compound; symmetry; system; theory; remark; ΔEf [eV]
In₄P₃As; #6; neutral phosphorus vacancy (site 1 of 6), 32-atom cell, from the pure elements; GGA-PBEsol; -; 2.32
KAgSiF₆; #149; neutral interstitial potassium, 27-atom cell, from the pure elements; BEEF-vdW; -; -1.20
Ba₂MgAu₄Ge₃; #115; neutral magnesium-on-gold antisite defect (site 3 of 3), 30-atom cell, from the pure elements; GGA-PBEsol; -; 1.34
ZrBrCl; -; neutral zirconium vacancy in a sheet, 36-atom cell, from the pure elements; r²SCAN; -; 1.19
Mo₃S₃Se₂Te; #1; neutral sulfur vacancy (site 2 of 3), 36-atom cell, from the pure elements; rVV10; doubtful: it relaxed to a cell whose proportions differ from the given one's by over 8%; 3.01
Mo4NiCuAl10; Pmmm; neutral Mo vacancy (site 2 of 3), 32-atom cell, from the pure elements; r²SCAN+rVV10; -; 2.15
Ga3Al3N4As2; P3m1; neutral Ga vacancy (next to 4 N), 36-atom cell, from the pure elements; PET-OMat-S (machine-learned potential); -; 1.20
VMnIrNi; #47; neutral nickel vacancy, 32-atom cell, from the pure elements; N12; doubtful: it includes the strain energy of another functional's geometry; 2.88